{"formula": "B1 SrS(001) slab", "case": "film thickness 17.7 Å", "xc": "GGA-PBE", "remark": "doubtful: it includes the strain energy of another functional's geometry", "γ_surf [J/m²]": 0.3}
{"formula": "ZnWO4", "sg": "P2/c", "case": "(001) surface, 7.5 Å film", "xc": "MACE-MPA-0 (machine-learned potential)", "γ_surf [J/m²]": 1.0}
{"formula": "CdZn3O4", "sg": "Cm", "case": "(010) surface, 8.3 Å film", "xc": "WC", "remark": "doubtful: it includes the strain energy of another functional's geometry", "γ_surf [J/m²]": 0.9}
{"formula": "orthorhombic TiSi(010) slab", "sg": "Cmmm", "case": "film thickness 16.5 Å", "xc": "MACE-MPA-0 (machine-learned potential)", "γ_surf [J/m²]": 1.2}
{"formula": "tetragonal InScYN₃(110) slab", "sg": "I4mm", "case": "film thickness 9.4 Å", "xc": "GGA-PBE", "remark": "doubtful: it includes the strain energy of another functional's geometry", "γ_surf [J/m²]": 0.8}
{"formula": "orthorhombic SnSiO₄(010) slab", "sg": "Cmmm", "case": "film thickness 9.6 Å", "xc": "rigid-ion Morse (force field)", "γ_surf [J/m²]": 2.0}
{"formula": "tetragonal InSc₂Y₂N₅(110) slab", "sg": "I4mm", "case": "film thickness 9.4 Å", "xc": "MACE-MPA-0+D3(BJ) (machine-learned potential)", "γ_surf [J/m²]": 1.4}
{"formula": "tetragonal V₄TiSi₃(101) slab", "sg": "I4/mcm", "case": "film thickness 4.2 Å", "xc": "r²SCAN", "remark": "doubtful: it includes the strain energy of another functional's geometry", "γ_surf [J/m²]": 2.2}
{"formula": "orthorhombic OsB₂(100) slab", "case": "film thickness 4.3 Å", "xc": "PET-OMAD-S (machine-learned potential)", "γ_surf [J/m²]": 2.9}
{"formula": "CoRhAl2", "sg": "P4/mmm", "case": "(110) surface, 6.2 Å film", "xc": "GGA-PBE", "γ_surf [J/m²]": 2.0}
{"formula": "WC-type VN(112̄0) slab", "case": "film thickness 8.1 Å", "xc": "GGA-PBEsol", "γ_surf [J/m²]": 3.7}
{"formula": "2H-GaAs(101̄0) slab", "case": "film thickness 14.0 Å", "xc": "r²SCAN", "γ_surf [J/m²]": 0.6, "expt.": "GaAs (F-43m): surface energy 0.76 J/m² (single crystal, (110) face, double cantilever beam)"}
{"formula": "Ti2AuCu", "sg": "P4mm", "case": "(110) surface, 4.5 Å film", "xc": "GGA-PBE", "remark": "doubtful: it includes the strain energy of another functional's geometry", "γ_surf [J/m²]": 1.6}
{"formula": "tetragonal Al₂GaP₃(100) slab", "sg": "I4̄m2", "case": "film thickness 5.8 Å", "xc": "GGA-PBE", "γ_surf [J/m²]": 0.9}
{"formula": "tetragonal MgHg₂S₂Se(100) slab", "sg": "I4̄m2", "case": "film thickness 4.2 Å", "xc": "GGA-PBEsol", "γ_surf [J/m²]": 0.3}
{"formula": "TiSiO4", "sg": "P21", "case": "(001) surface, 4.8 Å film", "xc": "rSCAN", "remark": "doubtful: it includes the strain energy of another functional's geometry", "γ_surf [J/m²]": 1.3}